Calculated properties

crystal, space group, case, functional, remark, theoretical electronic band gap [eV]
magnesium germanide Mg3Ge2, "P4_32_12, tetragonal", "(100) surface plane, 10.6 Å thick film", DFT (LDA), -, 0.00
cesium calcium cadmium sulfide Cs2CaCd2S4, "C2/m, monoclinic", "(010) surface plane, 6.3 Å thick film", DFT-HSE06, doubtful: the cell's symmetry or starting geometry may have kept it from a lower structure, 1.91